First-principles data

Heusler FeCo2Ge [Fm-3m], -1% biaxial strain in the (110) plane by SOGGA (remark: doubtful: the average over energy may be far from the value at the Fermi level itself, and can even change the other way) => DOS near EF (about ±0.2 eV) 1.205 states/eV per atom
monoclinic Cu₂GaAlSe₄ [C2] by DFT-r2SCAN => ρ 5.158 g/cm3, average nearest-neighbor distance ⟨dNN⟩ 2.410 Å
tetragonal KLaSn₂O₆ [P4/mmm], under uniaxial strain of +2.4% in the [100] direction by vdW-DF-cx => E(ε) − E(0) 5.972 meV/atom, axial stress under uniaxial loading (tensile positive) 5.648 GPa
cubic NbMn₄Co [F4̄3m] by DFT-HSE06 (remark: doubtful: the cell isn't fully relaxed) => formation energy per atom 0.3 eV/atom
C20H16Br4FeS8Se8 [P-1], -2.4% biaxial strain in the (010) plane by optB88-vdW => DOS near EF (about ±0.4 eV) 0.123 states/eV per atom, near-EF spin polarization -43.30 %, maximum local spin moment 3.560 μB
orthorhombic Hf₂TiO₅ [Cmc2₁], at a pressure of 6 GPa by DFT-r2SCAN => maximum distance from Hf to its first-shell neighbors 2.213 Å, change in cell volume -3.575 %
orthorhombic MgSc₅Ni₃Au₃ [Imm2] by HSE12s => calculated band gap 0.0 eV
LuScTa2O8 [P2] by DFT-r2SCAN => formation energy per atom -3.5 eV/atom
C8H12N4 [P-1], -2.4% uniaxial strain along [001] by HSE06+D3 => calculated band gap 4.8 eV
trigonal Co₇Ni₂Cu [P3m1] by DFT-PBEsol => calculated band gap 0.0 eV
LaAlSe2 [Cm] by DFT-PBEsol => ρ 5.617 g/cm3, average nearest-neighbor distance ⟨dNN⟩ 2.632 Å, unit cell dimension a 8.262 Å, b lattice parameter 8.418 Å, lattice parameter c 5.884 Å, interaxial angle β in the conventional cell 110.7 °
orthorhombic BeCd₃Se₂Te₂ [Pmm2] by SevenNet-l3i5 (machine-learned potential) => formation energy per atom -0.5 eV/atom
trigonal Ag₇Cu₂Sn₃ [P3m1] by DFT-PBEsol => average volume per atom 18 Å³ per atom
monoclinic Cd₂Sn₂PSb₃ [C2], (001) in-plane biaxial strain of +1.2% by CAM-B3LYP (remark: doubtful: the run may have ended in a false, metastable or unconverged electronic or spin state) => calculated direct band gap 0.165 eV
C18H12ClN3O3 [P-1] by GW (G0W0@r²SCAN) => calculated band gap 4.3 eV
tetragonal Lu₃PdNi₂ [P4/mmm], (100) in-plane biaxial strain of -2% by DFT-PBEsol => DOS near EF (about ±0.2 eV) 0.590 states/eV per atom, E(ε) − E(0) 7.703 meV/atom, mean biaxial stress (tension positive) -3.543 GPa